Computed values

The (001) surface of CsCuBr3 in C2221 (ending in half a plane of CsBr over Br) was studied in r²SCAN+rVV10, where its surface energy per unit area equals 0.3 J m⁻².

Within r²SCAN+rVV10, a Sc<sub>2</sub>Te<sub>3</sub>(10-1) slab in P2<sub>1</sub>/m, #11 (outermost layer Te, subsurface Te and Sc) is found to have a surface energy per unit area of 0.3 J m⁻².